Computed values

compound  theory  remark  longest tantalum-hydrogen bond length in the adsorbate [angstrom]
TaH3Cp2 adsorbed on N-terminated ε-TaN(10-11)  rev-vdW-DF2  an adsorbate's ring lies on the surface, and has nearly left its metal  2.22